Calculated properties

According to r2SCAN+rVV10, GeSi2H (P-3m1) has a cell volume per atom of 18.5 Å³/atom.